r²SCAN ΔSCF on r²SCAN+rVV10 geometries gives an O atom (in Cl2HfO; bonded to Hf; accepting an H bond from O) of the adsorbed product of the step O-HfCl3* + O → O-HfOCl2* + Cl (earlier: HfCl4 binds at O-H and loses Cl as HCl) on α-cristobalite SiO2(101) with 4.9 Q³ silanols/nm² (coverage 0.61 × 10¹⁴ cm⁻²) (remark: its lab check passed, but had no case like this; the product may have lower forms; less sure, as electrons probably drifted into a level that the hole pulls down; about the mean of a spin-split line) a core-level O 1s binding energy (from the vacuum level of the adsorbate-free surface, calibrated to one measured line) of 536.73 eV, a core-level O 1s binding-energy shift (relative to the substrate's own line) of -1.25 eV and a final-state (screening) part of the O 1s shift (relative to the substrate's own line) of -1.92 eV. HSE06 ΔSCF on r²SCAN+rVV10 geometries predicts that a surface O atom (bonded to 2 Hf, and to C of the adsorbate; 0.6 Å below the adsorbate-free surface's top heavy atom) beside intact adsorbed hexafluorobutadiene on hydroxylated m-HfO2(-111) with terminal and bridging OH coverages of 2.3 and 2.3 nm⁻² (coverage 0.76 × 10¹⁴ cm⁻²) (remark: its lab check passed, but had no case like this; a bond of the surface opens) has a core-level O 1s binding energy (from the vacuum level of the adsorbate-free surface, calibrated to one measured line) of 536.95 eV and a core-level O 1s binding-energy shift (relative to the substrate's own line) of 1.76 eV. r²SCAN ΔSCF on r²SCAN+rVV10 geometries predicts that a surface O atom (bonded to 2 Al, and to Hf of the adsorbate; 1.7 Å below the adsorbate-free surface's top heavy atom) beside reacted HfCl4 (split into Cl3Hf (on F and O) and Cl (on Al)) on amorphous Al2O3 with 7.2 F atoms/nm² (coverage 0.90 × 10¹⁴ cm⁻²) (remark: its lab check passed, but had no case like this; one small patch, and a learned potential made the glass; the surface is metastable, as it has a lower form; other products may be lower) has a core-level O 1s binding energy (from the vacuum level of the adsorbate-free surface, calibrated to one measured line) of 537.95 eV, a core-level O 1s binding-energy shift (relative to the substrate's own line) of 0.23 eV, an initial-state part of the O 1s shift (relative to the substrate's own line) of 0.32 eV and a final-state (screening) part of the O 1s shift (relative to the substrate's own line) of -0.09 eV.